Simulation summary

Compound	Symmetry	System	Functional	Remark	Electron effective mass m* [m₀]
ClGaN	C2/m, No. 12	-	rVV10	doubtful	1.15
SiH8	I-4m2	at 2 GPa	rev-vdW-DF2	doubtful	0.67
C10H8N6	P21/c, No. 14	shear strain of +3.38% between the [100] and [010] directions	r2SCAN+D3(BJ)	-	4.06
Bi2PS2	C2/m, No. 12	-	mTASK	doubtful	0.27
Al3AsN2	Cmc21, No. 36	+0.75% (001) biaxial strain	HSE	-	0.33
C6H6In2F2Se4	P-1, No. 2	external pressure of 1 GPa	r2SCAN+D3(BJ)	-	0.67
C16H10HgN4O2	P-1, No. 2	-	vdW-DF-cx	-	1.07
C4H4Cl2	P-1	at 3 GPa	HSE06+D3	-	0.88
C4MnNS5	C2/c	at 1 GPa	HSE	-	1.91
Cd3Se3Te2Zn2	Cm, No. 8	-	GGA-PBEsol	-	0.06
PtN2	Pa-3	+0.5% uniaxial strain along [001]	GGA-PBEsol	doubtful	0.69
perovskite bismuth indate	Pna21, No. 33	uniaxial strain ∥ [010]: -0.8%	GGA-PBEsol	-	0.91
AgClH2O	Pmma, No. 51	+1% (001) biaxial strain	GGA-PBEsol	-	0.36
N2OTaY	Pmc21, No. 26	-	r²SCAN	doubtful	1.05
Lu6O6S2Se	P-31m, No. 162	-	r2SCAN-L	-	0.51
F2SeTh	Pmmn, No. 59	-	SCAN	-	2.90